Crystal	Case	Method	Remark	Electric quadrupole coupling constant C_Q of the O-17 nucleus [MHz]
amorphous In-Ga-Zn oxide (In:Ga:Zn = 10:1:1)	O atom (bonded to 4 In; 3.29 Å from the defect) at an O vacancy (charge 0; the missing O was bonded to 4 In; nearest metals In at 1.9 Å, In at 2.1 Å, In at 2.3 Å, In at 2.3 Å and In at 3.4 Å)	LAK on r²SCAN geometries	such values missed their lab check; a learned potential made the glass	-1.49
amorphous indium zinc oxide with an atomic In:Zn ratio of 1:1	O atom (bonded to 2 In and 2 Zn; 3.33 Å from the defect) at an O vacancy (charge 0; the missing O was bonded to 2 In and 1 Zn; nearest metals In at 1.7 Å, Zn at 1.7 Å, In at 1.8 Å, Zn at 3.4 Å and Zn at 3.5 Å)	LAK on r²SCAN geometries	such values missed their lab check; a learned potential made the glass; the sign means little, as η is near 1	-2.59
amorphous InGaZnO4 of low density (4.75 g/cm³)	O atom (bonded to 1 In and 2 Ga; to 1 In, 2 Ga and 1 Zn without the defect; 3.22 Å from the defect) at interstitial H (charge -1; as a hydroxyl; nearest metals In at 2.5 Å, Zn at 2.5 Å, In at 2.8 Å, Ga at 2.9 Å and In at 3.0 Å)	HSE06 on r²SCAN geometries	such values missed their lab check; a learned potential made the glass; metals trap two of the electrons, and in HSE06 such forms are almost never as stable as charge +1	-3.80
amorphous 4:2:3 indium-gallium-zinc oxide	O atom (bonded to 3 In and 1 Zn; 2.97 Å from the defect) at interstitial H (charge -1; as a hydroxyl; nearest metals Zn at 2.3 Å, Zn at 2.5 Å, Zn at 2.7 Å, In at 2.7 Å and In at 2.8 Å)	HSE06 on r²SCAN geometries	such values missed their lab check; a learned potential made the glass; it may ionize in a larger cell; metals trap two of the electrons, and in HSE06 such forms are almost never as stable as charge +1	1.64